Simulation summary

crystal, symmetry, system, method, remark, result, observed
F4GeMg, C2, -, r²SCAN+rVV10, -, calculated layer band gap 5.93 eV, -
cubic O3SrTi, -, "Cu_Sr, in the growth regime where the defect forms most readily", r²SCAN with HSE06 band edges, "The perfect crystal gains by a distortion that a defect or a carrier set off in another calculation, so it is probably unstable at 0 K, and these numbers are for the undistorted form", formation energy with Fermi level at valence band top (charge +1) -0.05 eV; formation energy with Fermi level at valence band top (charge 0) 1.30 eV; formation energy with Fermi level at valence band top (charge -1) 3.59 eV, -
BBaF2GaO3(10-12) surface, P6_3/m, "terminated by F (out of OF), with O (out of OF) and F beneath", r²SCAN, -, filled surface states above valence top 1.64 eV; empty surface states below conduction bottom 0.23 eV; tensile surface stress averaged over directions -0.2 N/m, -
Ba3CaO6Ru(11-20) surface, R-3c, "terminated by 2 Ba, with 2 O beneath", r²SCAN, "The ionisation energy lies outside the usual range, so it may be wrong", tensile surface stress averaged over directions 0.8 N/m, -
zincblende SeZn, F-43m, -, r²SCAN, -, energy above hull 0.0 meV/atom; cohesive energy 2.85 eV/atom; density 5.27 g/cm³, "cohesive energy 2.58 eV per atom (bulk 3D crystal), density 5.26 g/cm³ (cubic)"
C12H24INaO6, R-3, "(01-12) surface, ending in H over H, H (out of HC), HC2O (out of H2C2O), O, H, HC (out of H3C) and H, from the bulk band edges", HSE, -, ionization potential 5.31 eV, -
α-quartz GeO2, -, (H_i + Va_O) complex, HSE, v_O–H_i(+3) may not be converged, net spin moment (charge +3) 0 μB, -
Rb6HgSe4, P63mc, "(11-20) surface, ending in Rb over RbSe, from the bulk band edges", HSE, -, electron affinity 1.03 eV, -
Ca4O9Ta2, P2_1/c, "Li_Ca, atomic position 4e: 0.38, 0.02, 0.07", r²SCAN with HSE06 band edges, further charges may be stable, emission width at 300 K (electron capture at charge 0) 0.77 eV, -
AlGa3P4, P-43m, P_Al, HSE, -, emission width at 300 K (hole capture at charge +1) 0.31 eV, -
double perovskite Ca2NiO6W(10-1) surface, -, "O-terminated, with O beneath, from the bulk band edges", r²SCAN+U, -, electron affinity 3.44 eV, -
OSn, Pmn2_1, Cl_O, r²SCAN+rVV10 with HSE06 band edges, further charges may be stable, transition level above valence band (+1/-1) 1.64 eV; transition level below conduction band (+1/-1) 0.44 eV, -
MoxMn1−xB (x = 0.233), Cmcm, randomly substituted solid solution, r²SCAN, -, volume 9.0 Å³ per atom, -
BCu2InSe4(110) surface, I-4, "Se-terminated, with CuB beneath, from the bulk band edges", r²SCAN, -, electron affinity 4.34 eV, -
half-Heusler BiHoPd, -, "Te_Bi, in the growth regime where the defect forms most readily", r²SCAN with HSE06 band edges, -, formation energy with Fermi level at valence band top (charge +1) 0.59 eV; formation energy with Fermi level at valence band top (charge 0) 0.73 eV, -
CuInSe3Zr, Cmcm, "N_Se, Wyckoff position 8f (0, 0.37, 0.05), at the chemical potential limit most favorable to the defect", r²SCAN with HSE06 band edges, -, formation energy with Fermi level in mid gap 1.25 eV, -
MgSb2Sn, I-42d, Sn_i, HSE, further charges may be stable, transition level above valence band (+2/+1) 0.64 eV; transition level below conduction band (+2/+1) 0.38 eV; transition level above valence band (+1/0) 0.79 eV; transition level below conduction band (+1/0) 0.24 eV, -
Li2PtH2, Immm, "neutral Li vacancy, Li-rich", r²SCAN, -, defect formation energy 1.43 eV, -
4H-BaO3Ru, P6_3/mmc, isolated Te impurity, r²SCAN, it replaces Ru; with a chemical potential of -1.73 eV for the replaced atom, heat of solution from its element -0.55 eV, -
KO8S2V(100) surface, C2/m, "O-terminated, with O beneath", r²SCAN+U, -, outer atoms move out from slab middle (O) -0.04 Å, -
Sr2NiMoO6, I4/m, "(101) surface, ending in half a plane of Ni over O, from the bulk band edges", r²SCAN+U, -, ionization potential 4.98 eV, -
BaF4Ni(100) surface, Cmc2_1, "BaF4Ni-terminated, with BaF4Ni beneath", r²SCAN+U, -, moment within spheres of topmost atoms (Ni) 1.70 μB, -
Heusler ScCu2Ga, Fm-3m, "(100) surface, ending in ScGa over 2 Cu", r²SCAN, -, work function 3.63 eV, -
In6MoO12, R-3, Nb_Mo, DD-RSH-CAM, -, transition level above valence band (+1/-1) 1.87 eV; transition level below conduction band (+1/-1) 2.64 eV, -